PBE0-D3(BJ)//ωB97X-D3(BJ) predicts that the gas-phase protolysis IrF6 + CH3CH2OH → Ir(CH3CH2O)F5 + HF (remark: the same calculation in ωB97M-V missed its lab check on activation energies; strong spin-orbit coupling is left out) has an activation enthalpy ΔH‡ at 298 K (quartet pathway, relative to isolated reactants) of 95.5 kJ mol⁻¹.
PBE0-D3(BJ)//ωB97X-D3(BJ) gives the gas-phase reaction CoCp2 + SiF(OSiH3)3 → CoCpF + Si(OSiH3)3(cyclo[CHCHCHCHCH]) (second reactant: a molecular model of a fluoride; surface modeled: silica) (remark: not checked against measurements; the saddle lies below the separated products) an activation enthalpy ΔH‡ at 298 K (quartet pathway, relative to isolated reactants) of 128.4 kJ mol⁻¹.
PW6B95-D3(BJ)//ωB97X-D3(BJ) predicts that the gas-phase proton-transfer reaction Al(C$_2$H$_5$)$_2$I + HI → Al(C$_2$H$_5$)I$_2$ + C$_2$H$_6$ (remark: the same calculation in ωB97M-V missed its lab check on activation energies) has an activation enthalpy at 298 K relative to the separated reactants on the singlet surface of -0.4 kJ mol⁻¹.
CCSD(T)//ωB97X-D3(BJ) predicts that the gas-phase ligand exchange SiF4 + SiH2Cl2 → SiHF3 + SiHCl2F (remark: not checked against measurements) has an activation enthalpy at 298 K relative to the separated reactants on the singlet surface of 184.4 kJ mol⁻¹.
PBE0-D3(BJ)//ωB97X-D3(BJ) gives the gas-phase ligand exchange SiH(OCH3)3 + AlH3 → SiH2(OCH3)2 + AlH2(CH3O) (remark: not checked against measurements; the saddle lies below the separated products) an activation enthalpy at 298 K relative to the separated reactants on the singlet surface of -46.8 kJ mol⁻¹.
CCSD(T)//ωB97X-D3(BJ) predicts that the gas-phase proton-transfer reaction BCl$_2$F + HF → BClF$_2$ + HCl (remark: the same calculation in ωB97M-V missed its lab check on activation energies) has an activation enthalpy at 298 K relative to the separated reactants on the singlet surface of 60.9 kJ mol⁻¹.
PW6B95-D3(BJ)//ωB97X-D3(BJ) gives the gas-phase proton-transfer reaction Ta(NH$_2$)$_2$Br$_3$ + NH$_3$ → Ta(NH$_2$)$_3$Br$_2$ + HBr (remark: the same calculation in ωB97M-V missed its lab check on activation energies; the saddle lies below the separated products) an activation enthalpy at 298 K relative to the separated reactants on the singlet surface of 32.7 kJ mol⁻¹.
PW6B95-D3(BJ)//ωB97X-D3(BJ) gives the gas-phase protolysis PtH2(MeCp)(CH3) + H2 → PtH3(MeCp) + CH4 (remark: the same calculation in ωB97M-V missed its lab check on activation energies; part of the path wasn't followed, so the barrier may be higher) an activation enthalpy at 298 K relative to the separated reactants on the singlet surface of 190.8 kJ mol⁻¹.
PW6B95-D3(BJ)//ωB97X-D3(BJ) predicts that the gas-phase oxygen atom transfer (OAT) reaction of Mo(CH$_2$CHCHCH$_2$)$_2$ with N$_2$O forming MoO(CH$_2$CHCHCH$_2$)$_2$ and N$_2$ (remark: the same calculation in ωB97M-V missed its lab check on activation energies; a far lower saddle may exist) has an activation enthalpy at 298 K relative to the separated reactants on the singlet surface of -21.4 kJ mol⁻¹.
CCSD(T)//ωB97X-D3(BJ) predicts that the gas-phase protolysis MoCl4 + HBr → MoBrCl3 + HCl (remark: the same calculation in ωB97M-V missed its lab check on activation energies; its basis overbinds saddles with such heavy atoms, so the barrier is probably too low) has an enthalpic barrier at 298 K from infinitely separated reactants along the triplet reaction path of 46.6 kJ mol⁻¹.
PW6B95-D3(BJ)//ωB97X-D3(BJ) predicts that the gas-phase proton-transfer reaction RuCl₂(CO)₃ + HI → RuClI(CO)₃ + HCl (remark: the same calculation in ωB97M-V missed its lab check on activation energies; the saddle lies below the separated products) has an activation enthalpy at 298 K relative to the separated reactants on the singlet surface of -69.2 kJ mol⁻¹.
r2SCAN-D4//ωB97X-D3(BJ) predicts that the gas-phase ligand exchange Pt(CH3)3Cp + GeH4 → PtH(CH3)2Cp + GeH3CH3 (remark: not checked against measurements; part of the path wasn't followed, so the barrier may be higher) has an activation enthalpy at 298 K relative to the separated reactants on the singlet surface of 123.3 kJ mol⁻¹.